| Crystal | Space group | System | Functional | Remark | Result |
|---|---|---|---|---|---|
| Mg3Se2S | Cmc21 | temperature: 300, mass of: Mg, mass: 63.3 | Boltzmann equation in r2SCAN, with Mg's mass set to 63.3 | - | share of κ_lat due to interband phonon tunnelling at 300 K (r2SCAN, Boltzmann equation, mass substitution on one element) 1.25 %; four-phonon scattering fraction for heat-carrying modes at 300 K from the Boltzmann transport equation with r2SCAN and an altered atomic mass for one element 12.4 %; phonon MFP at 50% κL accumulation at 300 K from the r2SCAN BTE with the atomic mass of one element modified 124.5 nm; BTE-calculated LTC along the a axis at 300 K using r2SCAN with one element assigned a different mass 10.74 W/mK; κl,b (300 K, BTE, r2SCAN, mass substitution on one element) 11.26 W/mK; r²SCAN Boltzmann transport lattice thermal conductivity κ_lat along c at 300 K with an artificial mass for one element 12.10 W/mK |
| Bi2Cu5B4O14 | P-1 | - | r2SCAN+U | the magnetic order is undecided | maximum atomic magnetic moment μ_max 0.72 μB; μ0M 0.04 T; FM stabilisation energy against the most favourable competing order -3 meV per magnetic atom |
| cubic Ni-Ta-Al compound Ni2TaAl | Fm-3m | - | DFT (r2SCAN) | - | bulk modulus B0 211 GPa |
| orthorhombic strontium gallium selenide SrGa2Se4 | Cccm | - | HSE06, with r2SCAN's spin-orbit correction | - | calculated photodiode band gap 2.74 eV |
| tetragonal BrF4Na | I4/mcm | - | HSE06+D3 | - | ΔHf -1.6 eV/atom |
| monoclinic Sr-Mg-Ga compound SrMg3Ga2 | C2/m | - | DFT (r2SCAN) | - | width of the photon-energy range with indefinite permittivity 0.00 eV; C*ab 1; CIELAB L* 82; CIELAB a* 1; b* -1; lowest plasma energy ħω_p over all polarisations 2.92 eV |
| hexagonal strontium platinum zinc germanide SrPtZn3Ge | P-6m2 | - | DFT (r2SCAN) | - | vF (rms) 6.27 10⁵ m/s; intraband plasma frequency for a-axis polarisation 3.94 eV; b-axis plasma energy ħω_p 3.94 eV; Drude plasma frequency for E ∥ c 5.81 eV |
| (11-3) monoclinic magnesium nickel phosphide MgNi3P2 surface | C2/m | ISPIN = 1 | DFT (r2SCAN) | - | electron work function 4.6 eV |